The complex formed by Ta substituting for Hf and Y substituting for Hf in orthorhombic hafnium(IV) oxide in Pca2$_{1}$, #29 (charge -1, spin 1/2, about C1 symmetry, nucleus: Ta with 7 O at 1.95 to 2.29 Å, part of the defect and with the most spin) was studied in PBEsol on HSE06 geometries (remark: the electron may be partly the host's own), where its spin density integrated over the atom's Voronoi cell equals 0.603 electrons.
Within HSE06, Ca on Si's site in 4H-SiC in P63mc (4H polytype, charge +1, spin 3/2, on the quasi-cubic site of Si, about Cs symmetry, nucleus: Si with 4 C at 1.83 to 1.89 Å, 3.85 Å from the atom with the most spin, mean of 4 alike) (remark: a state with opposed spins is lower; the ground state is unsure) is found to have a spin density integrated over the atom's Voronoi cell of 0.001 electrons, a local s-channel spin population (PAW-sphere projection) of -0.003 electrons, a local p-channel spin population (PAW-sphere projection) of -0.005 electrons and an atomic d spin population ρ$_{d}$ (PAW sphere) of 0.008 electrons.